Task: estimate the ωB97X-D3(BJ) result for the TS of the protolysis WOF4(g) + H2O2(g) → WO(OOH)F3(g) + HF(g) (singlet path).
Answer: W-F distance (breaking bond) 2.20 Å, W-F Mayer bond order (breaking bond) 0.40, H-O distance (breaking bond) 1.21 Å, H-O Mayer bond order (breaking bond) 0.48, W-O distance (forming bond) 2.10 Å and W-O Mayer bond order (forming bond) 0.65